Calculated properties

compound & space group & system & theory & remark & theoretical E$_g$ (direct) [eV] \\
\hline
NOF (nitrosyl fluoride) & P2$_1$2$_1$2$_1$ & P = 1.5 GPa & HSE06+D3(BJ) & doubtful: the cells may differ in a second way, such as a distortion that only some of them made, so their differences needn't come from the stated change & 4.399 \\